{"formula": "reaction Ru(cymene)(chd)(g) + (CH3)3CNH2(g) → Ru(s) + C6H6(g) + 13/2 C2H4(g) + HCN(g)", "case": "chd: 1,3-cyclohexadiene, cymene: p-cymene", "xc": "r2SCAN+rVV10//rev-vdW-DF2", "remark": "this method missed its lab check, putting depositions too far uphill", "ΔEel for the reaction [eV]": 7.06, "Gibbs free energy change at 200 °C for gaseous reactants and products each at 1 bar [eV]": 1.28, "Gibbs free energy change at 300 °C for gaseous reactants and products each at 1 bar [eV]": 0.20, "Gibbs free energy change at 400 °C for gaseous reactants and products each at 1 bar [eV]": -0.86}
{"formula": "the reaction Mo(CH2CHCH2)Cp(CO)2(g) + 14/3 O3(g) → Mo(s) + 6 CO2(g) + 4 CO(g) + 5 H2(g)", "xc": "optB88-vdW//rev-vdW-DF2", "remark": "this method missed its lab check, putting depositions too far uphill", "ΔEel for the reaction [eV]": -30.22, "Gibbs free energy change at 200 °C for gaseous reactants and products each at 1 bar [eV]": -37.07, "Gibbs free energy change at 300 °C for gaseous reactants and products each at 1 bar [eV]": -38.31, "Gibbs free energy change at 400 °C for gaseous reactants and products each at 1 bar [eV]": -39.56}
{"formula": "reaction 1/2 [IrCl3]2(g) + 3/2 H2(g) → Ir(s) + 3 HCl(g)", "xc": "rev-vdW-DF2", "remark": "this method missed its lab check, putting depositions too far uphill", "ΔEel for the reaction [eV]": -1.91, "Gibbs free energy change at 200 °C for gaseous reactants and products each at 1 bar [eV]": -2.60, "Gibbs free energy change at 300 °C for gaseous reactants and products each at 1 bar [eV]": -2.74, "Gibbs free energy change at 400 °C for gaseous reactants and products each at 1 bar [eV]": -2.89}
{"formula": "reaction 1/2 [RhCl(CO)2]2(g) + 1/10 Si2H6(g) → Rh(s) + 1/5 SiCl2(g) + 2 CO(g) + 3/5 HCl(g)", "xc": "rev-vdW-DF2", "remark": "this method missed its lab check, putting depositions too far uphill", "ΔEel for the reaction [eV]": 1.54, "Gibbs free energy change at 200 °C for gaseous reactants and products each at 1 bar [eV]": -0.05, "Gibbs free energy change at 300 °C for gaseous reactants and products each at 1 bar [eV]": -0.36, "Gibbs free energy change at 400 °C for gaseous reactants and products each at 1 bar [eV]": -0.66}